When Mo in Im-3m (sheared along [1-11] on (110), cell otherwise free to relax) is calculated with RPBE (remark: the same calculation in r2SCAN missed its lab check), the ideal shear strength (ISS) taken as the first peak in true stress is 15.0 GPa.
We ran DFT-r2SCAN on TaN in P-6m2 (WC prototype, fully relaxed shear in the (0001)[1-100] slip system) (remark: this method missed its lab check) and found that its ideal shear strength (ISS) taken as the first peak in true stress is 29.0 GPa and its ratio of ideal shear strength to shear modulus is 0.115.
We ran HSE06 on r²SCAN geometries on LiNbO3 in R3c (LiNbO3 prototype, fully relaxed shear in the (01-12)[01-1-1] slip system) (remark: the same calculation in r2SCAN missed its lab check; the functionals may not fail in the same way) and found that its τ_ideal (est. at r2SCAN γ_peak) is 9.49 GPa.
We ran DFT-PBEsol on TiSi2 in Fddd (C54 structure, axes b < a < c, in shear on (001) along [110], other stresses relaxed) (remark: the same calculation in r2SCAN missed its lab check) and found that its ideal shear strength (ISS) taken as the first peak in true stress is 16.3 GPa.
When HfO2 in P21/c (baddeleyite form, lattice parameters a < b < c, monoclinic angle β = 100°, under (011)[-100] shear stress only) is calculated with DFT-r2SCAN (remark: this method missed its lab check; the functionals may not fail in the same way), the ideal shear strength (ISS) taken as the first peak in true stress is 16.9 GPa and the ratio of ideal shear strength to shear modulus is 0.151.
When an ordered substitutional alloy with Cd occupying 1/8 of the Al sites in AlN in P63mc (wurtzite, charge-neutral Al7CdN8 supercell, space group P3m1, (10-10)[-12-10] shear, other stress components relaxed) is calculated with DFT-PBEsol (remark: not checked against measurements; the magnetic moment jumps along the path; earlier instabilities weren't tested), the ideal shear strength (ISS) taken as the first peak in true stress is 13.4 GPa, the engineering shear strain γ at the ideal shear strength is 22.3 % and the solute-induced relative change in the ideal shear strength (ISS) of the host is -20.0 %.
We ran DFT-PBEsol on Cu in Fm-3m (sheared along [11-2] on (111), cell otherwise free to relax) (remark: the same calculation in r2SCAN missed its lab check) and found that its ideal shear strength (ISS) taken as the first peak in true stress is 2.49 GPa.
We ran RPBE on Au in Fm-3m (sheared along [100] on (001), cell otherwise free to relax) (remark: the same calculation in r2SCAN missed its lab check; so low a stress is rough, and there may be a later peak) and found that its ideal shear strength (ISS) taken as the first peak in true stress is 0.86 GPa.